Simulation summary

compound	space group	method	remark	result
Ag2BeSiTe4	I-4	HSE06+SOC	-	intrinsic charge-carrier density (ni, 900 K) 3.9e+15 cm⁻³
AgInGeTe4	I-4	HSE06+SOC	-	intrinsic charge-carrier density (ni, 600 K) 9.1e+14 cm⁻³; intrinsic charge-carrier density (ni, 900 K) 7.9e+16 cm⁻³
Cu2HgSnTe2S2	Fmm2	r²SCAN+SOC	The undoped crystal's own electrons and holes change the coefficient by 10 μV/K or more up to 10²⁰ per cm³ at 300 K, up to 10²⁰ at 600 K and up to 10²¹ at 900 K, and the second set's often at heavier doping and lower temperature too. Those values, of which some even have their sign reversed, hang on the overlap, and on giving electrons and holes the same relaxation time. r2SCAN can close a real gap. HSE06 gives these bands a gap of 0.23 eV	intrinsic charge-carrier density (ni, 300 K) 3.8e+19 cm⁻³; intrinsic charge-carrier density (ni, 600 K) 5.9e+19 cm⁻³; intrinsic charge-carrier density (ni, 900 K) 9.4e+19 cm⁻³
ZrI2	Pmn21	HSE06+SOC	-	intrinsic charge-carrier density (ni, 600 K) 4.4e+17 cm⁻³; intrinsic charge-carrier density (ni, 900 K) 7.4e+18 cm⁻³
Y2ScN3	P-3m1	HSE06+SOC	-	intrinsic charge-carrier density (ni, 600 K) 3.5e+15 cm⁻³; intrinsic charge-carrier density (ni, 900 K) 1.7e+17 cm⁻³
MgHg3Se4	I-42m	r²SCAN+SOC	The undoped crystal's own electrons and holes change the coefficient by 10 μV/K or more up to 10¹⁹ per cm³ at 600 K and up to 10²⁰ at 900 K, and the second set's often at heavier doping and lower temperature too. Those values, of which some even have their sign reversed, hang on the gap, and on giving electrons and holes the same relaxation time. r2SCAN usually makes a gap too narrow. HSE06 gives these bands a gap of 0.69 eV	intrinsic charge-carrier density (ni, 300 K) 2.1e+16 cm⁻³; intrinsic charge-carrier density (ni, 600 K) 7.4e+17 cm⁻³; intrinsic charge-carrier density (ni, 900 K) 3.4e+18 cm⁻³
Ag3BiCd2O6	C2/m	HSE06+SOC	-	intrinsic charge-carrier density (ni, 600 K) 7.6e+16 cm⁻³; intrinsic charge-carrier density (ni, 900 K) 1.5e+18 cm⁻³
La3NS3	Pnma	r²SCAN+SOC	-	intrinsic charge-carrier density (ni, 900 K) 8.5e+15 cm⁻³